DFT results

formula & symmetry & system & functional & remark & result \\
\hline
an extra Ir atom in amorphous La2Hf2O7 & - & charge +3, mean over cells' lowest sites & DFT-r2SCAN & a learned potential made the glass & Bader charge on the Ir atom 1.21 e; N↑ − N↓ 2 μB \\
added iridium atom in amorphous SiO2 of normal density made by bond switching & - & q = +1, ensemble mean over amorphous models, lowest-energy site in each & DFT-r2SCAN & the glass is a bond-switching model & Bader charge on the Ir atom 0.42 e; N↑ − N↓ 1 μB \\
Ir(111) surface with a 1/4 ML (2×2) oxygen overlayer in fcc hollow sites & - & surface Ir atom (bonded to H, O and 9 Ir; 1.2 Å below the adsorbate-free surface's top heavy atom; one of 2 alike) beside reacted SiH2(NMe2)2 (split into C4H12N2Si (on Ir and O), H (on O) and H (on Ir)), adsorbed at a surface density of 0.98 × 10¹⁴ per cm² & r2SCAN on r2SCAN+rVV10 geometries & other products may be lower & ground-state Bader charge of Ir 0.22 e; Bader charge on Ir in the core-hole state, including the charge of the hole 0.06 e \\
Ir_i in amorphous AlN & - & charge state +1, averaged over cells & DFT-r2SCAN & a learned potential made the glass; an electronic state is unsure & Bader charge of Ir at the highest-energy point of the migration path -0.51 e; net spin moment at the migration saddle point 0.0 μB; NN distance of Ir (migration transition state, TS) 1.94 Å; strain energy of the amorphous host at the migration saddle point 4.26 eV \\
an extra Ir atom in amorphous Si2N2O & - & charge +1, mean over cells' lowest sites & DFT-r2SCAN & a learned potential made the glass; the guest binds to a flaw of the glass in some cells & Bader charge on the Ir atom 0.03 e; N↑ − N↓ 0.7 μB \\
an extra Ir atom in amorphous SiO2 with one OH group to six Si & - & charge -1, mean over cells' lowest sites & DFT-r2SCAN & the glass is a bond-switching model & Bader charge on the Ir atom -0.06 e; N↑ − N↓ 0.0 μB \\
an extra Ir atom in amorphous TiO2 & - & charge +2, mean over cells' lowest sites & DFT-r2SCAN & a learned potential made the glass & Bader charge on the Ir atom 1.14 e; N↑ − N↓ 1 μB \\
NiSi & Pnma & Ir on Si's site & DFT-r2SCAN & - & Bader charge on Ir -0.86 e; local magnetic moment on Ir 0 μB; relaxation volume 2.6 Å3; minimum Ir-Ni distance 2.45 Å; minimum Ir-Si distance 2.47 Å \\
cubic ScAl & #221 & Ir_Sc center & DFT-r2SCAN & - & Bader charge on Ir -3.96 e; local magnetic moment on Ir 0 μB; relaxation volume -7.9 Å3; minimum Ir-Al distance 2.61 Å; minimum Ir-Sc distance 3.39 Å \\
cubic NbC & #225 & vacancy-mediated migration of Ir, substitutional on the Nb site, paired with V_Nb & DFT-r2SCAN & - & Bader charge on Ir in the most stable configuration 0.55 e; magnetic moment of Ir in the lowest-energy state 0 μB; defect-induced volume change upon relaxation, lowest-energy state -4.4 Å3; minimum Ir-C distance in the ground state 2.19 Å \\
tetragonal TiAl3 & #139 & vacancy-mediated migration of Ir, from substitutional Ir on the Al sublattice plus an Al vacancy, the most stable pair having Ir on an Ti site & DFT-r2SCAN & - & Bader charge on Ir at the saddle point -2.68 e; magnetic moment of Ir at the transition state 0 μB; relaxation volume at the saddle point -7.2 Å3; closest Ir-Al contact in the saddle-point configuration 2.57 Å; closest Ir-Ti contact in the saddle-point configuration 2.59 Å \\